DFT results

r2SCAN gives an In atom (bonded to 5 O; 3.95 Å from the defect) at interstitial H (charge +1; as a hydroxyl; nearest metals Ga at 2.4 Å, Ga at 2.5 Å, Ga at 2.5 Å, Ga at 2.6 Å and Zn at 2.8 Å) in low-density a-InGaZnO₄ model with ρ = 5.24 g·cm⁻³ (remark: such values missed their lab check, which had only other elements; a learned potential made the glass) a C_Q (e²qQ/h) of ¹¹⁵In of -199 MHz and an electric-field-gradient (EFG) asymmetry η of 0.28.